Calculated properties

According to LDA, IrAl₂ in Fm3̄m has a heat of formation of -0.69 eV/atom.
At the N12 level, CsCl-type CoSi (-0.8% uniaxial strain along [001]) shows a total magnetic moment per atom of 0.23 μ_B/atom.